Crystal & Symmetry & System & Theory & Remark & Result \\
\hline
B2 TiRu & - & Rh on the Ru site, 1 in 16 & r²SCAN & - & DOS near E_F (about ±0.4 eV) 0.328 states/eV per atom \\
tetragonal Co2PtTe4 & I41/amd & - & r²SCAN & - & DOS near E_F (about ±0.4 eV) 0.409 states/eV per atom \\
tetragonal Pt7ZnSi2 & I4/mmm & neutral antisite Zn on the Pt sublattice (4-fold site), 30-atom cell & HSE06 & - & DOS near E_F (about ±0.4 eV) 0.312 states/eV per atom \\
orthorhombic MoP2 & Cmc21 & Sb on the P site (4-fold site), 1 in 24 & r²SCAN & - & DOS near E_F (about ±0.4 eV) 0.169 states/eV per atom \\
B2 RhAl & Pm-3m & Re on the Al site, 1 in 16 & r²SCAN & - & DOS near E_F (about ±0.4 eV) 0.403 states/eV per atom; spin polarisation of the electronic states near the Fermi level 14.76 %; total spin magnetic moment of the cell 3.404 Bohr magnetons; largest on-site spin moment 1.755 Bohr magnetons \\
orthorhombic PuOsB4 & Cmmm & - & HSE06 & not the ground state & DOS near E_F (about ±0.4 eV) 0.117 states/eV per atom; spin polarisation of the electronic states near the Fermi level 21.48 %; largest on-site spin moment 4.422 Bohr magnetons \\
6R-TaS2 & - & vanadium on the Ta site (site 2 of 2), 1 in 8 & HSE06+D3(BJ) & - & DOS near E_F (about ±0.4 eV) 0.253 states/eV per atom; spin polarisation of the electronic states near the Fermi level 6.03 %; total spin magnetic moment of the cell 2.394 Bohr magnetons; largest on-site spin moment 1.813 Bohr magnetons \\
LaPtCu4 & P-6m2 & - & PBEsol & - & DOS near E_F (about ±0.4 eV) 0.465 states/eV per atom \\
hexagonal Co2Al5 & P63/mmc & - & r2SCAN-L & - & DOS near E_F (about ±0.4 eV) 0.280 states/eV per atom \\
tetragonal PtPdSi & P4/nmm & neutral antisite Pt on the Pd sublattice, 24-atom cell & r²SCAN & - & DOS near E_F (about ±0.4 eV) 0.199 states/eV per atom \\
monoclinic Ti3NbCo4Si4 & Pm & - & HSE06 & - & DOS near E_F (about ±0.4 eV) 0.447 states/eV per atom; mixing energy relative to NbCoSi and TiCoSi in the R-3m structure 2.051 meV atom⁻¹ \\
Ta2W4PS9Se2 & P1 & far pair & r²SCAN & - & DOS near E_F (about ±0.4 eV) 0.420 states/eV per atom \\